Simulation summary

PBE run on hcp Ta (#194) finished: D(E) averaged from about 0.2 eV below to about 0.2 eV above EF = 1.339 states/eV per atom
PBE+D3(BJ) run on Mg6CuSn (#38) finished: D(E) averaged from about 0.2 eV below to about 0.2 eV above EF = 0.358 states/eV per atom